Simulation summary

Within r²SCAN, Ca4PS2Br in P2/m is found to have a volume of 24.7 Å3/atom.